DFT results

At the DFT (PBEsol) level, LiK2Sb (F-43m, cubic) shows a hole mass (harmonic mean over directions) of 0.371 m_e.
According to DFT (PBEsol), Ba3GeSe5 (I4/mcm, tetragonal) has a hole mass (harmonic mean over directions) of 0.527 m_e, a shear modulus (Hill average) of 20.98 GPa, a Young's modulus (Hill average) of 52.88 GPa, an elastic constant C11 of 53.29 GPa and an elastic constant C12 of 22.43 GPa.
According to revTPSS, RuZrTe (F-43m, cubic) has a hole mass (harmonic mean over directions) of 0.705 m_e.
At the optB88-vdW+U level, InZnAgS3 (Cm, monoclinic) (remark: doubtful) shows a hole mass (harmonic mean over directions) of 1.107 m_e.
At the TASK level, CaLaAsS (R3m) shows a hole mass (harmonic mean over directions) of 0.707 m_e.
According to r2SCAN meta-GGA, BaGeP2 (I-42d, tetragonal) has a hole mass (harmonic mean over directions) of 0.406 m_e.
At the HLE16 level, Ba3SiO (Imma, orthorhombic) shows a hole mass (harmonic mean over directions) of 0.360 m_e.
According to DFT (PBEsol), Ba4Se2BrCl3 (Cm, monoclinic) (remark: doubtful) has a hole mass (harmonic mean over directions) of 4.030 m_e.
At the TASK level, SrPbWO6 (P312) (remark: doubtful) shows a hole mass (harmonic mean over directions) of 5.638 m_e.
According to HSEsol, LiK2As (R3m, rhombohedral) (remark: doubtful) has a hole mass (harmonic mean over directions) of 0.444 m_e.
According to optB88-vdW, SbAsS2F2 (Pmn21, orthorhombic) has a hole mass (harmonic mean over directions) of 0.707 m_e.
According to DFT (PBEsol), CdSn2Pb2Te5 (P3m1, trigonal) has a hole mass (harmonic mean over directions) of 0.435 m_e, a shear modulus (Hill average) of 17.13 GPa, a Young's modulus (Hill average) of 44.85 GPa, a Poisson's ratio (Hill average) of 0.309 and a longitudinal speed of sound in a polycrystal of 2.967 km/s.
According to DFT (PBEsol), Bi2Ca2SrBaO (I4mm, tetragonal) has a hole mass (harmonic mean over directions) of 0.161 m_e, a shear modulus (Hill average) of 26.54 GPa, a Young's modulus (Hill average) of 65.40 GPa, an elastic constant C11 of 82.17 GPa and an elastic constant C12 of 31.51 GPa.
At the revTPSS level, YIrH6 (R-3m) shows a hole mass (harmonic mean over directions) of 0.309 m_e.
At the DFT (PBEsol) level, PtBa2O4 (Pbam, orthorhombic) shows a hole mass (harmonic mean over directions) of 2.084 m_e, a shear modulus (Hill average) of 32.86 GPa, a Young's modulus (Hill average) of 88.35 GPa, a Poisson's ratio (Hill average) of 0.344 and a longitudinal speed of sound in a polycrystal of 4.150 km/s.
At the r2SCAN meta-GGA level, CuAuK2Te2 (C2/m, monoclinic) shows a hole mass (harmonic mean over directions) of 0.361 m_e.
At the EV93 level, Zn7MgSSe7 (P3m1, trigonal) shows a hole mass (harmonic mean over directions) of 0.465 m_e.
According to DFT (PBEsol), SrPb2S3 (P-3m1, trigonal) has a hole mass (harmonic mean over directions) of 0.270 m_e.
At the r²SCAN+D3(BJ) level, RhZnScO4 (Imma, orthorhombic) shows a hole mass (harmonic mean over directions) of 1.870 m_e.
According to M11-L, Nb2KRbO6 (R3m, rhombohedral) (remark: doubtful) has a hole mass (harmonic mean over directions) of 1.839 m_e.
According to mBJ, BeZn3S3Se (R3m) has a hole mass (harmonic mean over directions) of 0.586 m_e.
According to PBEsol+D3, AlGa2BN4 (P-42m, tetragonal) has a hole mass (harmonic mean over directions) of 0.602 m_e, a shear modulus (Hill average) of 136.5 GPa, a Young's modulus (Hill average) of 344.2 GPa, an elastic constant C11 of 365.2 GPa and an elastic constant C12 of 174.8 GPa.
At the SOGGA level, BiFrF6 (R-3, rhombohedral) (remark: doubtful) shows a hole mass (harmonic mean over directions) of 3.868 m_e.
At the mBEEF level, Al2Au2SeS3 (P1, triclinic) shows a hole mass (harmonic mean over directions) of 0.399 m_e.